Simulation summary

r²SCAN+rVV10 gives the etch step (*O)HfF3 + H2O(g) → *OH + HfF3(OH)(g) (H2O breaking the last Hf-O back bond; once the site has reacted with 2 HF; Hf in place of the reacting Si atom; the site also has a dative bond to *OH) on (101)-oriented α-cristobalite SiO₂ with 4.9 single surface silanol groups per square nanometer (1.63 nm² cell) (remark: the reference surface relaxed to a lower form) a zero-point correction to the adsorption energy before reaction of 0.12 eV and a zero-point correction to the reaction energy (from the separated reactants to the separated products) of -0.01 eV.
r²SCAN+rVV10 predicts that the reaction O-H* + TaF5 → O-TaF4* + HF (first ligand exchange) on hydroxylated Al₂O₃(0001) of the α phase, with 15.3 bridging OH groups per nm² (1.37 nm² cell) (remark: includes a rearrangement of the surface) has a zero-point correction to the adsorption energy before reaction of 0.03 eV.
r²SCAN+rVV10 gives the reaction SiH2(NEt2)2 → SiH2(NEt2)* + NEt2* (dissociative adsorption) on bare β-Si3N4(0001) (1.50 nm² cell) (remark: that state lies past the path's highest saddle) a zero-point correction to the adsorption energy before reaction of 0.06 eV.